According to r2SCAN+D4, HfAsTe [Immm] has a shear modulus of 67 GPa and an elastic modulus (E) of 162 GPa.
According to r²SCAN, Mo2Hf2C3 [R-3m] has a volume per atom of 12 Å³/atom.